Calculated properties

Q: What does HSE06 give for CaTlF3 (Imma)?
A: The theoretical band gap is 5.3 eV.

Task: estimate the HSE06 result for Li4MgSeS2 (R3m).
Answer: magnetization M 0.0 μB/atom

Task: estimate the r²SCAN result for Y4NiCu3Si4 (P63/mmc).
Answer: theoretical band gap 0.0 eV

Task: estimate the r2SCAN+rVV10 result for orthorhombic antiperovskite Ba3SiO.
Answer: cell volume per atom 30 Å^3/atom

Task: estimate the r2SCAN+rVV10, at 0 K, by one route result for rhombohedral antimony(III) selenide (R-3m).
Answer: spontaneous polarisation 0.0 μC/cm2

Q: What does PET-OMAD, harmonic (on a structure that the potential relaxed and DFT didn't) give for Cu3SbTe4 (I-42m)?
A: The lowest zone-center optical phonon frequency (MLIP, imaginary shown as negative) is 50 cm^-1, the highest Γ-point phonon frequency without LO-TO splitting (machine-learning potential) is 187 cm^-1, the minimum phonon frequency over cell-doubling q-points with a machine-learned interatomic potential (negative values denote imaginary frequencies) is 30 cm^-1, the imaginary soft-mode frequency from an ML potential (most negative value, 0 if none) is 0 cm^-1, the upper limit of the phonon spectrum predicted by an ML potential is 191 cm^-1 and the MLIP-predicted mean phonon wavenumber is 120 cm^-1.

Q: What does r2SCAN+rVV10 give for Mo3RaS3 (P6_3/m)?
A: The cell volume per atom is 21 Å^3/atom.

Task: estimate the r2SCAN+rVV10 result for ScKSe2 (R-3m).
Answer: lowest optic-mode frequency ω_opt,min 114 cm^-1 and ω_max(Γ) with LO–TO splitting 299 cm^-1

Q: What does r2SCAN with spin-orbit coupling give for SnZnSrSe4 (I222)?
A: The r2SCAN Rashba coefficient αR at the CBM is 0.06 eV Å, the single-axis share of the spin texture at the conduction band minimum in r²SCAN is 62 %, the r²SCAN-calculated overall uniaxial share of spin polarisation at the conduction band edge is 62 % and the ΔE_valley (VBM, r2SCAN) is 0.000 meV.

Q: What does PBEsol give for double perovskite TaLa2NaO6 (window: 120 400)?
A: The frequency of the most intense Raman mode in the 120–400 cm⁻¹ range is 181 cm^-1, the absolute Raman efficiency of the dominant line in the 120–400 cm⁻¹ window is 73.7 10⁻⁹ per cm and steradian, the total Raman scattering efficiency in the 120–400 cm⁻¹ range (excluding LO modes) is 293.5 10⁻⁹ per cm and steradian, the fraction of the full spectrum's integrated Raman intensity due to the strongest line from 120 to 400 cm⁻¹ is 9 % and the highest Γ-point phonon frequency without LO–TO splitting is 724 cm^-1.

Task: estimate the r²SCAN result for GaSb2O6 (P42/mnm).
Answer: cell volume per atom 12 Å^3/atom

Task: estimate the r²SCAN result for AlInCa (P6_3mc).
Answer: solar-weighted absorptance of a planar surface 42 %, negative of the ratio of the real to the imaginary part of the permittivity at 300 nm 1.09, reflectivity at 300 nm 66 %, luminous transmittance in daylight (10 nm film) 12 % and reflectance difference between polarizations at 300 nm 13 points

Task: estimate the r²SCAN result for SrCs2Sb2O7 (C2/c).
Answer: ΔHf -1.9 eV/atom

Task: estimate the r²SCAN result for LaNaGe2Se4 (Cm).
Answer: ΔHf -1.1 eV/atom

Task: estimate the r2SCAN+rVV10 result for GaBa3S4Cl (I4/mcm).
Answer: highest Γ-point phonon frequency without LO–TO splitting 364 cm^-1, frequency of the most intense Raman mode in the 120–400 cm⁻¹ range 363 cm^-1, absolute Raman efficiency of the dominant line in the 120–400 cm⁻¹ window 185.6 10⁻⁹ per cm and steradian, total Raman scattering efficiency in the 120–400 cm⁻¹ range (excluding LO modes) 449.2 10⁻⁹ per cm and steradian and fraction of the full spectrum's integrated Raman intensity due to the strongest line from 120 to 400 cm⁻¹ 36 %

Task: estimate the r2SCAN+rVV10 result for CeSiO4 (I41/amd).
Answer: magnetization M 0.0 μB/atom